First-principles data

DFT-HSE06 gives ordered Mg0.5Zn0.5Te [I-42d] (+0.5% isotropic strain within the (110) plane) a lowest Γ-point phonon frequency excluding acoustic modes (imaginary reported as negative) of 57.85 cm-1.